At the DFT-r2SCAN level, intermetallic NiRu4Al5 (P4/mmm) shows an interband ε2 (3 eV) of 9.2 and an interband ε2 (5 eV) of 6.5.
At the DFT-r2SCAN level, BaPd2Si2 (barium palladium silicide) (C2/c) shows an interband ε2 (3 eV) of 7.5 and an interband ε2 (5 eV) of 5.4.
At the DFT-r2SCAN level, intermetallic YNiGa2 (Cmmm) shows an interband ε2 (0.5 eV) of 28, an interband ε2 (0.75 eV) of 31, an interband ε2 (1 eV) of 24, an interband ε2 (1.25 eV) of 23, an interband ε2 (1.5 eV) of 19 and an interband ε2 (2 eV) of 12.
According to DFT-r2SCAN, Pd7SbAs2 (I4/mmm) has an interband ε2 (0.5 eV) of 48, an interband ε2 (0.75 eV) of 75, an interband ε2 (1 eV) of 41, an interband ε2 (1.25 eV) of 25, an interband ε2 (1.5 eV) of 18 and an interband ε2 (2 eV) of 14.
According to DFT-r2SCAN, intermetallic Nb5W5Mo2 (C2/m) has an interband ε2 (3 eV) of 22 and an interband ε2 (5 eV) of 23.
At the DFT-r2SCAN level, Y2Ir3ZnGe4 (yttrium iridium zinc germanide) (P-4m2) shows an interband ε2 (3 eV) of 10 and an interband ε2 (5 eV) of 8.3.
According to r2SCAN+rVV10, BiNiSe (bismuth nickel selenide) (P3m1) has an interband ε2 (0.5 eV) of 31, an interband ε2 (0.75 eV) of 29, an interband ε2 (1 eV) of 33, an interband ε2 (1.25 eV) of 28, an interband ε2 (1.5 eV) of 22 and an interband ε2 (2 eV) of 24.
According to DFT-r2SCAN, intermetallic Mg2RhZn (Cmcm) has an interband ε2 (3 eV) of 13 and an interband ε2 (5 eV) of 4.6.
At the DFT-r2SCAN level, intermetallic LaY3 (P-6m2) shows an interband ε2 (0.5 eV) of 52, an interband ε2 (0.75 eV) of 31, an interband ε2 (1 eV) of 30, an interband ε2 (1.25 eV) of 30, an interband ε2 (1.5 eV) of 29 and an interband ε2 (2 eV) of 22.
At the DFT-r2SCAN level, intermetallic Ba2AuAl7 (P-4m2) shows an interband ε2 (3 eV) of 16 and an interband ε2 (5 eV) of 4.8.
According to DFT-r2SCAN, intermetallic YTiZn2 (P4/mmm) has an interband ε2 (0.5 eV) of 27, an interband ε2 (0.75 eV) of 35, an interband ε2 (1 eV) of 35, an interband ε2 (1.25 eV) of 26, an interband ε2 (1.5 eV) of 22 and an interband ε2 (2 eV) of 19.
According to DFT-r2SCAN, intermetallic TiNb14Al (P4/mmm) has an interband ε2 (0.5 eV) of 100, an interband ε2 (0.75 eV) of 69, an interband ε2 (1 eV) of 57, an interband ε2 (1.25 eV) of 38, an interband ε2 (1.5 eV) of 28 and an interband ε2 (2 eV) of 18.
According to DFT-r2SCAN, Ti3TaGa2N2 (P3m1) has an interband ε2 (0.5 eV) of 48, an interband ε2 (0.75 eV) of 31, an interband ε2 (1 eV) of 32, an interband ε2 (1.25 eV) of 29, an interband ε2 (1.5 eV) of 22 and an interband ε2 (2 eV) of 21.
At the DFT-r2SCAN level, Y4Ga2N (yttrium gallium nitride) (I4/mmm) shows an interband ε2 (0.5 eV) of 5.9, an interband ε2 (0.75 eV) of 17, an interband ε2 (1 eV) of 25, an interband ε2 (1.25 eV) of 32, an interband ε2 (1.5 eV) of 25 and an interband ε2 (2 eV) of 12.
According to DFT-r2SCAN, intermetallic CoPt2Cu (R-3m) has an interband ε2 (3 eV) of 13 and an interband ε2 (5 eV) of 5.2.
According to DFT-r2SCAN, YV6Ge6 (yttrium vanadium germanide) (P6/mmm) has an interband ε2 (3 eV) of 14 and an interband ε2 (5 eV) of 16.